Calculated properties

Compound, Symmetry, Theory, Bulk modulus [GPa]
Pt-Au-Ag compound PtAuAg2, "R3m, rhombohedral", EAM (force field), 133